First-principles data

When In4NPAs2 (space group P-42m) (at 2 GPa) is calculated with optB88-vdW, the volume is 24.6 Å³ per atom.